* Zn2SnGeP4 [I-4], electrons: HSE06+SOC maximum power factor per unit relaxation time (PF/τ) at 300 K 23 ×10¹⁰ W/(m K² s), maximum power factor per unit relaxation time (PF/τ) at 600 K 73 ×10¹⁰ W/(m K² s), maximum power factor per unit relaxation time (PF/τ) at 900 K 120 ×10¹⁰ W/(m K² s)
* CsK2Sc(PO4)2 [P-3m1], n-type carriers: r²SCAN+SOC maximum power factor per unit relaxation time (PF/τ) at 300 K 5.1 ×10¹⁰ W/(m K² s), maximum power factor per unit relaxation time (PF/τ) at 600 K 17 ×10¹⁰ W/(m K² s), maximum power factor per unit relaxation time (PF/τ) at 900 K 27 ×10¹⁰ W/(m K² s)